The (11-20) surface of MoP (space group P-6m2) (9.6 Å film) was studied in PW91 (remark: doubtful: it includes the strain energy of another functional's geometry), where its surface formation energy equals 2.4 J/m^2.
a (010)-oriented NbTaVC3 surface (space group Imm2) (4.4 Å thin film) was studied in DFT-PBEsol, where its surface formation energy equals 1.8 J/m^2.